Computed values

Q: What does r2SCAN+SOC give for a neutral yttrium antisite on the lanthanum site (Y(La)) in tetragonal MgLa2YO (space group P4/mmm, no. 123) (vs. pure elements, 30 atoms/cell)?
A: The defect formation energy is 0.03 eV.

Task: estimate the HSE06 result for a K-for-Rb substitution in RbH3O2 (space group Cmc2_1) (on 1 of 6 sublattice sites).
Answer: lattice constant a 4.178 Å, length of lattice vector b 11.24 Å, lattice parameter c 5.976 Å, average distance from the impurity site to the 22 nearest atoms 3.101 Å and relative change in mean atomic volume -1.719 %

Q: What does HSE06 give for a neutral H interstitial in SrSnO3 (space group P21/m) (30-atom cell, from the pure elements)?
A: The defect formation energy is 0.74 eV.

Q: What does MS-PBEl give for Ba3ScNb2O9 (space group P-3m1)?
A: The DOS near EF (about ±0.4 eV) is 0.214 states/eV per atom.

Q: What does HISS give for the (010) surface of Ba3IrO6 (space group C2/m) (6.0 Å film) (remark: not the ground state)?
A: The computed energy gap is 2.81 eV.

Task: estimate the r2SCAN result for a neutral vacant phosphorus site (Va(P)) (site 1 of 2) in monoclinic InGaPAs (space group P2, no. 3) (24 atoms/cell).
Answer: average nearest-neighbor outward relaxation at the defect site -0.116 Å and max. displacement of host atoms 0.565 Å

Task: estimate the BEEF-vdW result for orthorhombic Hf6CoPd2 (space group Amm2, no. 38).
Answer: DOS near EF (about ±0.2 eV) 1.054 states/eV per atom

Task: estimate the LDA result for a neutral Si vacancy in YSiO (space group R-3m) (24-atom cell, from the pure elements) (remark: doubtful: it includes the strain energy of another functional's geometry).
Answer: defect formation energy 2.18 eV

Task: estimate the r2SCAN result for palladium-site platinum (Pt(Pd)) (8-fold site) in rhombohedral CoPd3Se6 (space group R-3, no. 148) (1/12 substitution).
Answer: DOS near EF (about ±0.4 eV) 0.498 states/eV per atom

Task: estimate the PBEsol result for rhombohedral KAg3ZrSeS3 (space group R3m, no. 160).
Answer: E_f -0.78 eV atom⁻¹

Task: estimate the optB88-vdW result for tetragonal PtTe (space group P4_2/mmc, no. 131).
Answer: DOS near EF (about ±0.2 eV) 0.144 states/eV per atom

Task: estimate the SevenNet-0 (machine-learned potential) result for In2SiO5 (space group P-1).
Answer: K0 116 GPa

Q: What does LDA give for a neutral vacant arsenic site (Va(As)) (site 2 of 2) in orthorhombic InGaAs2 (space group Pmc2_1, no. 26) (vs. pure elements, 32 atoms/cell) (remark: doubtful: it includes the strain energy of another functional's geometry)?
A: The defect formation energy is 2.70 eV.

Q: What does r2SCAN+D3(BJ) give for germanium-site antimony (Sb(Ge)) in tetragonal BeHgGeSe4 (space group I-4, no. 82) (1/5 substitution) (remark: doubtful: it includes the strain energy of another functional's geometry)?
A: The ΔE_sub is 1.32 eV.

Task: estimate the r2SCAN result for palladium-site gold (Au(Pd)) in monoclinic Cs2PdSb2 (space group C2/c, no. 15) (1/6 substitution).
Answer: computed widest gap in the density of states around EF 0.757 eV and computed energy gap between occupied and unoccupied states 0.049 eV

Q: What does r2SCAN+rVV10 give for tetragonal WFePt2(110) (space group P4/mmm, no. 123) (3.8 Å thick film) (remark: doubtful: it includes the strain energy of another functional's geometry)?
A: The surface energy per unit area is 2.83 J m-2.